DFT results

r²SCAN+D3(BJ) run on Hf2VS6 (R-3) finished: volume = 21 Å^3/atom
DD-r²SCANH+SOC run on K6H2ClF3 (Cm) finished: calculated direct gap E_g,dir = 7.059 eV
TASK run on Ba2ZrPdO6 (Fm-3m) (remark: doubtful) finished: electron effective mass m* = 0.37 m0
r2SCAN run on GeSi12C (R3m), (0001) biaxial strain, ε = +1.5% finished: lattice parameter a = 3.821 Å, unit cell dimension c = 64.36 Å, theoretical density = 2.582 g/cm³, average distance from each atom to its closest neighbor = 2.279 Å, shortest center-to-vertex distance in the Si coordination polyhedron = 1.909 Å, largest Si–ligand distance in the first coordination shell = 2.399 Å
HSE06 run on Sn2Zn5S7 (R3m) finished: volume = 23 Å^3/atom
r²SCAN+D3(BJ) run on Sb4SSe3Te2 (R3m), (0001) biaxial strain, ε = -3% finished: volume = 27 Å^3/atom
SevenNet-0 (machine-learned potential) run on SrPb3V2O8 (Amm2) (remark: doubtful: it relaxed to a cell whose proportions differ from the given one's by over 8%) finished: lowest optical phonon frequency at Γ (imaginary shown as negative) = -82.58 cm⁻¹
r²SCAN+rVV10 run on CAsF5N2OSe2 (P21/c) finished: ΔE_f = -1.1 eV per atom
HISS run on BaMgBi2 (I4/mmm) finished: volume = 34 Å^3/atom
WC run on MoTlBr6 (Fm-3m) finished: electronic DOS in a window of about ±0.2 eV centered on the Fermi energy = 0.920 states/eV per atom, spin polarization near E_F = 99.77 %, largest atomic spin magnetic moment = 0.808 Bohr magnetons
r2SCAN run on Hf4BN3 (Pm-3m) finished: ΔE_f = -1.7 eV per atom
HSE06 run on KNaBeGeI6 (R3) finished: calculated band gap = 3.8 eV
PET-MAD-S 1.6 (machine-learned potential) run on Sn3ZnN2 (P63/mmc) finished: volume = 17 Å^3/atom
G0W0+BSE run on Sr3Sb2O8 (R-3m), +2% biaxial strain in the (0001) plane, other dimensions held finished: binding energy E_bind of the lowest momentum-direct exciton = 0.969 eV, excitation energy of the lowest-lying bright excitonic state = 4.370 eV, index of refraction n at a wavelength of 589 nm accounting for electron-hole attraction = 1.848
r2SCAN run on Mn2Fe2PtNi3 (I4mm) (remark: doubtful: it relaxed to a cell whose proportions differ from the given one's by over 8%) finished: ΔE_f = -0.2 eV per atom
PBEsol+DMFT run on Mo3Rh2Cu3 (R32) finished: largest long-lived d-shell local moment in the paramagnetic state = 0.149 Bohr magnetons, largest unscreened (instantaneous) d-shell local moment = 1.790 Bohr magnetons, mass enhancement factor = 1.127